Computed values

Ti2Fe2Rh2InAl (space group P-4m2) by HSE06 (remark: doubtful) => computed E_g^dir 0.972 eV
C12H12N2Te2 (space group #2), at p = 1.5 GPa by HSE06+D3 => computed E_g^dir 2.090 eV, harmonic mean of the directional hole effective masses 1.060 m_0